Simulation summary

[DFT (r2SCAN)] Mn4Ge (space group I4/m), (310) surface: surface energy = 1.6 J/m2
[r²SCAN+U] MnP2O7 (space group Pa-3): density = 3.11 g/cm³, energy above competing phases = 70 meV/atom